First-principles data

At the TM level, PtNb2S6 [C2/m] (at 1.5 GPa) shows a mean density of states in a window of roughly ±0.2 eV centred on EF of 0.147 states/eV per atom.
At the HSE06 level, HfTa2CrC4 [C2/m] shows a V/N of 11.1 Å³ per atom.
At the SCAN level, Na2AgAuTe2 [P-6m2] shows a mean density of states in a window of roughly ±0.2 eV centred on EF of 0.030 states/eV per atom.
According to PBEsol, an atomically thin sheet of BiSbTe3 (+2% uniaxial strain along a shortest lattice vector) has an ionization potential (IP) of 5.16 eV.